* rhombohedral Lu$_2$VNiO$_6$ (R$\bar{3}$): r²SCAN ΔH$_f$ -2.9 eV/atom